Simulation summary

MgCu₂ (100)/ZrRu (100) interface
functional: r²SCAN+rVV10
W_sep: 3.30 J/m²
closest atomic contact across the interface: 2.35 Å
V_CPD: 0.223 eV

AlAsP (P content 18.75%)/In₀.₀₆₂₅Al₀.₅Ga₀.₄₃₇₅As₀.₈₁₂₅P₀.₁₈₇₅ heterojunction grown on In₀.₁₂₅Ga₀.₈₇₅As(001)
functional: HSE06+SOC
conduction band offset Ec(second layer) − Ec(first layer): 0.261 eV
valence band offset Ev(first layer) − Ev(second layer): -0.283 eV
computed Eg(first layer): 1.88 eV
computed Eg(second layer): 1.85 eV

GdTaO₄ (001) with an Al (110) overlayer, coincidence cell 2
functional: r²SCAN+rVV10 with HSE06 band edges
remark: this method failed a lab check: a barrier's change between two metals on one substrate; 4f levels left out
n-type barrier height: 0.632 eV
p-type barrier height: 4.97 eV

Ta₃N₅ (110)/CaWO₄ (001) heterointerface
functional: r²SCAN+rVV10 with HSE06 band edges
valence band offset Ev(film) − Ev(substrate): 2.87 eV
conduction band offset Ec(film) − Ec(substrate): -0.480 eV

fcc Co (100)/YB₂ (101̄1) interface
functional: r²SCAN+rVV10
W_sep: 3.23 J/m²
closest atomic contact across the interface: 2.17 Å
V_CPD: 1.15 eV

Pt(001) on LiCl(110) (rock salt structure)
functional: r²SCAN+rVV10
interfacial distance: 2.35 Å

Fd-3m YPt2(111) on P3121 AlPO4(0001)
functional: r²SCAN+rVV10
remark: this method failed a lab check: work of separation
W_sep: 2.70 J/m²

InGaP (In content 62.5%)/GaAs heterojunction grown on GaAs(001)
functional: HSE06+SOC
conduction band offset Ec(second layer) − Ec(first layer): -0.0395 eV
valence band offset Ev(first layer) − Ev(second layer): -0.401 eV
computed Eg(first layer): 1.75 eV
computed Eg(second layer): 1.30 eV

Cu₃Au (111)/rhombohedral Al₂O₃ (011̄2) interface
functional: r²SCAN+rVV10
remark: this method failed a lab check: work of separation
W_sep: 1.27 J/m²

Mo3Ta on amorphous Al2O3
functional: r²SCAN
remark: a learned potential made the glass
Φm of the separated electrode: 3.96 eV
work of adhesion Wad for rigid separation: 2.40 J/m²

Fm-3m Ag(111) on Cm ScAl3N4(010) [wurtzite (11-20)]
functional: r²SCAN+rVV10
closest atomic contact across the interface: 2.25 Å
interface dipole Δ: 0.961 eV

La₀.₅Y₀.₅InO₃/Ba₀.₅Sr₀.₅TiO₃ heterojunction grown on NdScO₃(001)
functional: a dielectric-dependent hybrid+SOC
remark: this method failed a lab check: barrier for electrons
conduction band offset Ec(second layer) − Ec(first layer): -1.39 eV

R-3c GaF3(01-12) on Pnma Sr3SiO(010), fit 3
functional: r²SCAN+rVV10
W_sep: 2.12 J/m²
closest atomic contact across the interface: 1.86 Å
interface dipole Δ: 4.93 eV

CF on WTeS
functional: r²SCAN+rVV10
Eb: 15.6 meV/Å^2
interlayer distance: 3.00 Å

TlSbTe₂ (101̄4)/AlInN₂ (100) [wurtzite (11-20)] interface
functional: r²SCAN+rVV10
W_sep: 0.946 J/m²
closest atomic contact across the interface: 2.11 Å
interface dipole Δ: 0.321 eV

SrAl2Sb2O7 (R32)
functional: r²SCAN
density: 4.26 g/cm3
energy relative to competing phases: 25 meV atom⁻¹
atomisation energy per atom: 5.36 eV per atom